First-principles data

BaO-terminated cubic perovskite-type BaTiO3 (001)/Cu (111) interface
functional: r2SCAN+rVV10
spacing: 3.27 Å

triclinic V3TeBr4Cl3 (P1)
functional: HSE06 hybrid DFT
calculated least direct gap: 1.98 eV
calculated band gap with spin-orbit coupling: 1.90 eV

cubic InCuCoHf (F-43m)
functional: r2SCAN + spin-orbit coupling
orbital moments (spins along [1 −1 1], Hf): 0.001 μB

MoSi2N4/Bi2Te2Se vdW heterojunction
functional: r2SCAN+rVV10 with HSE06 band edges
electron barrier from the lower sheet into the upper: 1.466 eV